Crystal, Case, Method, Remark, Result
supported Co_6 cluster on bare AlN(10-10), "lowest-energy structure found, unreacted with the surface", GGA-PBEsol, "the same calculation in r2SCAN+rVV10 missed its lab check; a larger cell may hold a lower, longer shape", binding energy per atom against isolated adatoms (positive if bound) 1.00 eV; energy to detach one atom as an isolated adatom 1.17 eV; energy per atom relative to the bulk metal 1.51 eV; binding energy per atom against free atoms (positive if bound) 4.31 eV; energy to split into adsorbed clusters of 4 and 2 atoms 2.25 eV; energy to split into adsorbed clusters of 3 and 3 atoms 1.09 eV
the aqueous cleavage of the W-O bond of WO2(OH)-OWO2OH (a cluster model of WO3) by water, "1 further explicit water, in pure water, hydrolysis", PBE0-D3(BJ)/SMD//B3LYP-D4, "this method missed its lab check; includes the metal's uptake of water; the metal may hold too few waters; forms with a further bridge, which can be much lower, were left out", "Gibbs energy of the reactant complex relative to the separated reactants (25 °C) -12.3 kJ/mol; Gibbs energy of the transition state relative to the separated reactants (W-O breaks, 25 °C) 19.9 kJ/mol; Gibbs energy of the product complex relative to the separated reactants (25 °C) 0.9 kJ/mol"
Zn at the Ru(0001)/N-terminated wurtzite AlN(000-1) coincidence interface, "one impurity atom per 0.76 nm², near-coincidence match of 4:3 surface cells, in-plane rotation 30°, misfit accommodated by straining AlN 0.5% and 0.5%", r2SCAN meta-GGA, "not checked against measurements; an idealized interface, with no sites tried inside the AlN; includes a transfer of charge that parted faces wouldn't have", free-surface segregation energy from a substitutional site in bulk Ru (negative if bound) (solute on the AlN fracture surface) -2.41 eV
gaseous WF5(NiPr2)⁺, "doublet, cation of: (diisopropylamido)pentafluorotungsten", ωB97X-D3(BJ), the ion is at best metastable, shortest W-F distance (center to ligand) 1.809 Å; longest W-F distance (center to ligand) 1.819 Å; W-N distance 2.153 Å; smallest F-W-F angle 88 degrees; largest F-W-F angle 173 degrees; smallest F-W-N angle 82 degrees